optB88-vdW//rev-vdW-DF2 gives the bond scission of adsorbed CH<sub>3</sub>CHC(O)CCHCHC that gives CH<sub>3</sub>CC(O)CCHCHC* and H* on iridium (111) (remark: not checked against measurements) a ΔE<sub>rxn</sub> (species adsorbed separately) of 0.07 eV.